Simulation summary

Task: estimate the HSE06 hybrid DFT result for trigonal CoRhAsO6 (space group P-31c, No. 163).
Answer: calculated band gap 0.35 eV